Calculated properties

orthorhombic BaSc2S4 (Pnma, orthorhombic) by r²SCAN shifted to the HSE06 gap → refractive index along the a axis at 589 nm 2.62, refractive index along the b axis at 589 nm 2.73, refractive index for 589 nm light polarised parallel to the c-axis 2.69
monoclinic Pb4Te3I2 (C2/m, monoclinic) by r²SCAN+rVV10 → computed spin-orbit-corrected direct band-gap energy 0.68 eV
CrMn4Co10Si5 (R-3m) by DFT (r2SCAN) → partial DOS of Cr 3d states at EF per eV and Cr atom 0.82, partial DOS of Mn 3d states at EF per eV and Mn atom 0.30, partial DOS of Co 3d states at EF per eV and Co atom 0.21, partial DOS of Si 3p states at EF per eV and Si atom 0.14
tetragonal ScZr6In (P4/mmm, tetragonal) by DFT (r2SCAN) → scandium 3d occupation number per atom 1.7, DOS-weighted average of E − EF over occupied Sc 3d states -1.19 eV, zirconium 4d occupation number per atom 3.1, DOS-weighted average of E − EF over occupied Zr 4d states -1.32 eV, indium 5s occupation number per atom 1.1, DOS-weighted average of E − EF over occupied In 5s states -6.21 eV